{"formula": "Rh7Au2", "sg": "P-31m, No. 162", "xc": "PBEsol", "crystallographic density Dx [g/cm3]": 14.41, "mean nearest-neighbour distance [Å]": 2.652, "unit-cell edge length a [Å]": 4.721, "lattice constant c [Å]": 6.655, "mean distance between the rhodium site and the 12 closest atoms [Å]": 2.716}
{"formula": "FeCo2Zn3", "sg": "Cmmm", "xc": "PBEsol", "crystallographic density Dx [g/cm3]": 8.682, "mean nearest-neighbour distance [Å]": 2.513, "unit-cell edge length a [Å]": 3.591, "cell parameter along the b axis [Å]": 10.70, "lattice constant c [Å]": 3.682, "mean distance between the iron site and the 12 closest atoms [Å]": 2.555}